Calculated properties

Within HISS, an As vacancy near the interface of Al2O3 on cation-terminated In0.5Ga0.5As(001) (2.0 Å from interface 1 toward the In0.5Ga0.5As bulk, top cation-terminated (001) In0.5Ga0.5As/Al2O3 boundary, bonds to 2 Ga + 2 In) (remark: one site in one model; one charge is only metastable; includes a wider rearrangement of the stack; the same calculation in HSE06 missed its lab check) is found to have an ε(+3/+1) − E_VBM, In0.5Ga0.5As of -0.31 eV, an ε(+2/+1) − E_VBM, In0.5Ga0.5As of -0.97 eV, an ε(+1/0) − E_VBM, In0.5Ga0.5As of 0.92 eV and an ε(-1/-2) − E_VBM, In0.5Ga0.5As of 2.26 eV.